First-principles data

(10-10)-oriented rhombohedral Mo3Sb2V3 surface [R32, #155], film thickness 4.1 Å by HSE06 → DOS near EF (about ±0.2 eV) 0.534 states/eV per atom
BaAg2Al, (11-20) film, about 11 Å thick (on the ordered crystal's own axes), with Li for the outermost Ag by BLYP → work function φ 2.10 eV
BeHg3S4 [P-43m] by PBEsol → mean atomic volume 22.1 Å3/atom
Mo3Al2C [P4132] by OFR2 → DOS near EF (about ±0.4 eV) 0.669 states/eV per atom
(001)-oriented orthorhombic Ca3InMg surface [Cmcm, #63], film thickness 10.9 Å by PET-OMAD-S (machine-learned potential) → surface formation energy 0.54 J/m²
(10-10)-oriented rhombohedral GaMg2 surface [R32, #155], film thickness 4.6 Å by PBEsol → surface formation energy 0.80 J/m²
γ-CuMoO4 [P-1], Li substituting for Cu (site 1 of 3), 1 in 6 by PBEsol → net spin magnetic moment per cell 2 Bohr magnetons, maximum local spin moment 0.574 Bohr magnetons
(100)-oriented tetragonal Ga2Rh2Y surface [P4/nmm, #129], film thickness 6.3 Å by LDA → work function φ 4.17 eV
tetragonal AlB2Ir5Mg2 [P4/mbm, #127], Pt substitutional on Ir (Pt_{Ir}) (4-fold site), 1 of 20 replaced by SevenNet-l3i5 (machine-learned potential) → substitution energy E_sub -0.12 eV
tetragonal As4Nb5 [I4/m, #87], Ta substitutional on Nb (Ta_{Nb}) (12-fold site), 1 of 15 replaced by PBEsol → substitution energy E_sub 0.08 eV
(110)-oriented orthorhombic Ag2Cu7 surface [Immm, #71], film thickness 4.2 Å by r²SCAN+SOC → computed energy gap 0.00 eV
Mg2ScY3, (101) film, ~14 Å slab cut parallel to the {301} planes of the tetragonal parent structure by PBEsol → work function φ 3.27 eV
trigonal CN2O2Yb2 [P-3m1, #164], S substitutional on N (S_{N}), 1 of 8 replaced by HSE06 → DOS near EF (about ±0.4 eV) 0.760 states/eV per atom
W2TiVO8 [Imm2], (010) surface, 10.1 Å film by CHGNet 0.3.0 (machine-learned potential) → surface formation energy 0.54 J/m²
YScCS [P63mc] by PET-OMat-S (machine-learned potential) → bulk elastic modulus 111 GPa
GeO2 [Ama2], P substituting for O (site 2 of 3), 1 in 24 by r2SCAN → net spin magnetic moment per cell 1 Bohr magnetons, maximum local spin moment 0.491 Bohr magnetons